Q: What does PBEsol ΔSCF on HSE06 geometries give for a Hf atom (bonded to 6 O at 1.96 to 2.16 Å; 5.5 Å from the defect's centre; 1.4 Å into the amorphous HfO2 from the SiO2/HfO2 interface nearest the channel's lower face) at interstitial H (charge +1; 1.5 Å into the amorphous SiO2 from the Si/SiO2 interface at the channel's lower face) in a stack of HfO2/SiO2 on a (110)-oriented silicon substrate (remark: atoms' shifts narrowly missed their lab check; one small model of the interface; a final state kept from drawing electrons into an empty level; the frozen core made Hf's shifts 21% too large in test molecules)?
A: The Hf 4f XPS peak shift toward higher binding energy from the average position inside the amorphous HfO2 before the defect is introduced is 0.16 eV, the initial-state component of the Hf 4f binding-energy shift, referenced to the average peak position inside the pristine a-HfO2 is 0.05 eV and the final-state relaxation component of the hafnium 4f photoemission shift from the average line inside the amorphous HfO2 before the defect is introduced is 0.11 eV.

Q: What does PBEsol ΔSCF on HSE06 geometries give for a Hf atom (bonded to 1 H at 1.95 Å and 7 O at 2.02 to 2.35 Å; bonded to the added H; 1.0 Å into the orthorhombic HfO2 from the interface) at interstitial H (charge -1; 1.1 Å into the orthorhombic HfO2 from the interface) in a stack of orthorhombic HfO2(100) on amorphous SiO2 (remark: atoms' shifts narrowly missed their lab check; one small model of the interface; the frozen core made Hf's shifts 21% too large in test molecules)?
A: The hafnium 4f binding-energy shift relative to the mean line inside defect-free orthorhombic HfO2 is -0.53 eV, the Hf 4f shift, initial-state part, relative to the mean line inside the defect-free orthorhombic HfO2 is -0.55 eV and the Hf 4f core-level shift due to final-state effects, taking as reference the mean line inside the defect-free orthorhombic HfO2 film is 0.02 eV.